* O/Rh(110) (single adatom): DFT-PBEsol d(ad–Rh), shortest, most stable site 1.86 angstrom, elevation above the unadsorbed surface's outermost atom at the energetically lowest site 1.33 angstrom, Bader charge at the most stable site -0.70 e, adatom spin moment magnitude (Hirshfeld) at the preferred adsorption site 0.00 Bohr magnetons